According to PBEsol+DMFT, a gallium substitutional on cobalt (GaCo) in rhombohedral CoFe₃Nb₂ [R3̄m] (1 in 4) has a largest lasting moment of a d shell in the paramagnet of 0.952 μB and a largest instantaneous moment of a d shell of 2.038 μB.
At the PBEsol+DMFT level, Se substituting for N in MnN [Fm-3m] (1 in 16) (remark: not the ground state) shows a largest lasting moment of a d shell in the paramagnet of 3.490 μB and a largest instantaneous moment of a d shell of 3.707 μB.
At the PBEsol+DMFT level, neutral interstitial cesium (Csᵢ) in trigonal Mo₂FeCsO₈ [P3̄] (36-atom cell) (remark: not the ground state) shows a largest lasting moment of a d shell in the paramagnet of 4.637 μB and a largest instantaneous moment of a d shell of 4.676 μB.
At the PBEsol+DMFT level, a (100) film of YFe4Ge2 (about 7 Å thick) shows a largest lasting moment of a d shell in the paramagnet of 1.788 μB and a largest instantaneous moment of a d shell of 2.351 μB.
At the PBEsol+DMFT level, Ru2FeAl [R-3m] shows a largest lasting moment of a d shell in the paramagnet of 2.518 μB and a largest instantaneous moment of a d shell of 2.772 μB.
According to PBEsol+DMFT, a titanium substitutional on manganese (TiMn) in CrB-type manganese monoboride (1 in 12) has a largest lasting moment of a d shell in the paramagnet of 1.383 μB and a largest instantaneous moment of a d shell of 2.296 μB.
At the PBEsol+DMFT level, Fe3Ni4Al [I4/mmm] shows a largest lasting moment of a d shell in the paramagnet of 2.126 μB and a largest instantaneous moment of a d shell of 2.519 μB.
According to PBEsol+DMFT, a sulfur substitutional on oxygen (SO) in rhombohedral FeLiC₂O₆ [R3̄] (1 in 24) (remark: not the ground state) has a largest lasting moment of a d shell in the paramagnet of 4.744 μB and a largest instantaneous moment of a d shell of 4.768 μB.